Calculated properties

The reaction In-O + NH3 → In-NH2 + H-O of one molecule with one In-O bond in InGaZnO4 (amorphous) (at one 2.27 Å bond picked for a low product, with the attacked In bonded to 5 O, and the leaving O to 1 Ga, 2 Zn and 1 In at angles of 90°, 95° and 118° to the bond) was studied in transition-state theory on r²SCAN+rVV10 (remark: not checked against measurements; a learned potential made the glass; other bonds change too; may be several orders of magnitude too high; the search is unsure in glasses with a metal; includes the molecule's move from another atom, where it may react more easily; the attacked bond doesn't fully break; no tunnelling or back reaction), where its decadic logarithm of the rate coefficient in s⁻¹ for a molecule in the site neighbouring the bond at 25 °C equals -18.4.
Within HSE06 on r²SCAN+rVV10 geometries, zinc blende Al0.75Sc0.25N co-doped with 2.08% Ca and 2.08% Si on the cation sites (stress-free, one quasi-random Al34Sc12SiCaN48 cell) (remark: this method missed its lab check) is found to have a theoretical E_g (counting any defect levels) of 3.55 eV.